First-principles data

KBaPrTeS2 in Cmcm
functional: r2SCAN+rVV10 with independent particles and HSE06's gap
high-frequency dielectric constant ε∞ in the independent-particle approximation: 5.68
maximum theoretical power conversion efficiency (PCE) of a solar absorber layer 500 nm thick: 19.9 %
α(589 nm): 5.12 per μm

YSiHBrF3 in P2/m
functional: r2SCAN with independent particles and HSE06's gap
high-frequency dielectric constant ε∞ in the independent-particle approximation: 2.89
maximum theoretical power conversion efficiency (PCE) of a solar absorber layer 500 nm thick: 2.1 %
α(589 nm): 0.00 per μm

SrCuO2 in Cmcm
functional: r2SCAN+U with independent particles and r2SCAN+U's gap
high-frequency dielectric constant ε∞ in the independent-particle approximation: 5.24
α(589 nm): 33.75 per μm

magnesium tungsten oxide Mg6WO8 in Cmmm
functional: r2SCAN with independent particles and G0W0's gap
high-frequency dielectric constant ε∞ in the independent-particle approximation: 3.56
maximum theoretical power conversion efficiency (PCE) of a solar absorber layer 500 nm thick: 2.6 %
α(589 nm): 0.00 per μm

lanthanum aluminum titanium telluride La3AlTiTe7 in P6_3
functional: r2SCAN with independent particles and HSE06's gap
high-frequency dielectric constant ε∞ in the independent-particle approximation: 8.96
maximum theoretical power conversion efficiency (PCE) of a solar absorber layer 30 nm thick: 10.0 %
α(589 nm): 1.35 per μm

lanthanum molybdenum oxide LaMoO4 in C2/c
functional: r2SCAN+U with independent particles and r2SCAN+U's gap
high-frequency dielectric constant ε∞ in the independent-particle approximation: 5.22
α(589 nm): 0.15 per μm
maximum theoretical power conversion efficiency (PCE) of a solar absorber layer 30 nm thick: 1.2 %

manganese iron titanium oxide MnFe2TiO6 in R3
functional: r2SCAN+U with independent particles and r2SCAN+U's gap
high-frequency dielectric constant ε∞ in the independent-particle approximation: 6.29
α(589 nm): 9.93 per μm
maximum theoretical power conversion efficiency (PCE) of a solar absorber layer 30 nm thick: 9.6 %

LiMg4Au3Al4O12 in C2/m
functional: r2SCAN with independent particles and HSE06's gap
high-frequency dielectric constant ε∞ in the independent-particle approximation: 4.98
maximum theoretical power conversion efficiency (PCE) of a solar absorber layer 500 nm thick: 4.1 %
α(589 nm): 0.00 per μm